Computed values

* AgGaSSe (C2), C2 order: GGA-PBE density 4.986 g cm⁻³, average distance from each atom to its closest neighbor 2.431 Å, unit-cell parameter a 8.371 Å, unit-cell edge length b 10.97 Å, c-axis length 8.373 Å, conventional-cell β 90.03 deg